Calculations on TiMg2GeO6 (R3) with HSE06 hybrid DFT (remark: doubtful: it includes the strain energy of another functional's geometry) yield an energy of mixing from MgTiO3 and MgGeO3 in the R-3 structure of 24.89 meV/atom.